DFT results

Compound & Space group & observed & Functional & Result \\
\hline
rhombohedral Tl$_{2}$PbPo$_{2}$ & R$\bar{3}$m, no. 166 & - & r2SCAN+rVV10 shifted to the HSE06 gap & long-wavelength limit of the optical refractive index n$_{∞}$ 5.07; clamped-ion dielectric permittivity ε(∞) 25.7; refractive index at 589 nm 5.73; birefringence Δn at long wavelengths 0.311; 589 nm birefringence 0.120; direct absorption onset at α = 1 μm⁻¹ 1.14 eV \\
monoclinic Ge$_{2}$SiSe$_{4}$ & P2$_{1}$/c, no. 14 & - & r2SCAN+rVV10 shifted to the HSE06 gap & long-wavelength limit of the optical refractive index n$_{∞}$ 2.95; clamped-ion dielectric permittivity ε(∞) 8.73; refractive index at 589 nm 3.38; birefringence Δn at long wavelengths 0.287; 589 nm birefringence 0.430; direct absorption onset at α = 1 μm⁻¹ 2.28 eV \\
Cd2(BO3)F & Pnma & - & r2SCAN shifted to the HSE06 gap & long-wavelength limit of the optical refractive index n$_{∞}$ 1.75; clamped-ion dielectric permittivity ε(∞) 3.06; refractive index at 589 nm 1.77; birefringence Δn at long wavelengths 0.056; 589 nm birefringence 0.062; constringence 45 \\
C14H16N2O & P-1 & - & r2SCAN+rVV10 shifted to the HSE06 gap & long-wavelength limit of the optical refractive index n$_{∞}$ 1.84; clamped-ion dielectric permittivity ε(∞) 3.39; refractive index at 589 nm 1.95; birefringence Δn at long wavelengths 0.528; 589 nm birefringence 0.731; direct absorption onset at α = 1 μm⁻¹ 3.28 eV \\
monoclinic Sr$_{2}$RhTeO$_{6}$ & C2/m, no. 12 & - & r2SCAN shifted to the HSE06 gap & long-wavelength limit of the optical refractive index n$_{∞}$ 2.09; clamped-ion dielectric permittivity ε(∞) 4.37; refractive index at 589 nm 2.18; birefringence Δn at long wavelengths 0.130; 589 nm birefringence 0.191; direct absorption onset at α = 1 μm⁻¹ 2.78 eV \\
orthorhombic Ca$_{3}$Ga$_{2}$As$_{4}$ & Pnnm, no. 58 & - & r2SCAN shifted to the HSE06 gap & long-wavelength limit of the optical refractive index n$_{∞}$ 3.19; clamped-ion dielectric permittivity ε(∞) 10.2; refractive index at 589 nm 3.61; birefringence Δn at long wavelengths 0.135; 589 nm birefringence 0.318; direct absorption onset at α = 1 μm⁻¹ 0.96 eV \\
monoclinic FrGaHP$_{3}$O$_{10}$ & C2, no. 5 & - & r2SCAN shifted to the HSE06 gap & long-wavelength limit of the optical refractive index n$_{∞}$ 1.57; clamped-ion dielectric permittivity ε(∞) 2.47; refractive index at 589 nm 1.58; birefringence Δn at long wavelengths 0.025; 589 nm birefringence 0.026; constringence 82 \\
monoclinic BaZnCoF$_{6}$ & C2/c, no. 15 & - & r2SCAN+U shifted to the HSE06 gap & long-wavelength limit of the optical refractive index n$_{∞}$ 1.48; clamped-ion dielectric permittivity ε(∞) 2.20; refractive index at 589 nm 1.49; birefringence Δn at long wavelengths 0.003; 589 nm birefringence 0.003; constringence 80 \\
rhombohedral ZnCr$_{2}$GeO$_{6}$ & R3, no. 146 & - & r2SCAN+U shifted to the HSE06 gap & long-wavelength limit of the optical refractive index n$_{∞}$ 2.08; clamped-ion dielectric permittivity ε(∞) 4.33; refractive index at 589 nm 2.13; birefringence Δn at long wavelengths 0.007; 589 nm birefringence 0.004; constringence 32 \\
tetragonal Sr$_{4}$SbSe$_{2}$Cl & I4/mmm, no. 139 & - & r2SCAN+rVV10 shifted to the HSE06 gap & long-wavelength limit of the optical refractive index n$_{∞}$ 2.35; clamped-ion dielectric permittivity ε(∞) 5.52; refractive index at 589 nm 2.69; birefringence Δn at long wavelengths 0.049; 589 nm birefringence 0.050; direct absorption onset at α = 1 μm⁻¹ 1.77 eV \\
tetragonal FeOF & P4$_{1}$2$_{1}$2, no. 92 & - & r2SCAN+U shifted to the HSE06 gap & long-wavelength limit of the optical refractive index n$_{∞}$ 2.00; clamped-ion dielectric permittivity ε(∞) 3.99; refractive index at 589 nm 2.09; birefringence Δn at long wavelengths 0.024; 589 nm birefringence 0.015; constringence 13 \\
dolomite-type CaSn(BO$_{3}$)$_{2}$ & - & refractive index = 1.778 (nordenskiöldine, dolomite type, at 589 nm, in the basal plane, natural mineral), size of the birefringence = 0.118 (nordenskioldine) & r2SCAN shifted to the HSE06 gap & long-wavelength limit of the optical refractive index n$_{∞}$ 1.72; clamped-ion dielectric permittivity ε(∞) 2.97; refractive index at 589 nm 1.74; birefringence Δn at long wavelengths 0.074; 589 nm birefringence 0.078; constringence 61 \\
orthorhombic GdCrO$_{3}$ & - & - & r2SCAN+U shifted to the HSE06 gap & long-wavelength limit of the optical refractive index n$_{∞}$ 2.15; clamped-ion dielectric permittivity ε(∞) 4.61; refractive index at 589 nm 2.19; birefringence Δn at long wavelengths 0.027; 589 nm birefringence 0.030; constringence 36 \\
tetragonal SrBiSe$_{2}$F & P4/nmm, no. 129 & - & r2SCAN shifted to the HSE06 gap with spin–orbit coupling & long-wavelength limit of the optical refractive index n$_{∞}$ 4.38; clamped-ion dielectric permittivity ε(∞) 19.2; refractive index at 589 nm 2.51; birefringence Δn at long wavelengths 2.165; 589 nm birefringence 0.220; direct absorption onset at α = 1 μm⁻¹ 0.51 eV \\
Zn2SnTa2O8 & C2/c & - & r2SCAN shifted to the HSE06 gap & long-wavelength limit of the optical refractive index n$_{∞}$ 2.19; clamped-ion dielectric permittivity ε(∞) 4.81; refractive index at 589 nm 2.28; birefringence Δn at long wavelengths 0.063; 589 nm birefringence 0.080; constringence 19 \\
tetragonal K$_{2}$LiRuF$_{6}$ & I4/mmm, no. 139 & - & r2SCAN shifted to the HSE06 gap & long-wavelength limit of the optical refractive index n$_{∞}$ 1.54; clamped-ion dielectric permittivity ε(∞) 2.38; refractive index at 589 nm 1.56; birefringence Δn at long wavelengths 0.020; 589 nm birefringence 0.022; direct absorption onset at α = 1 μm⁻¹ 4.06 eV \\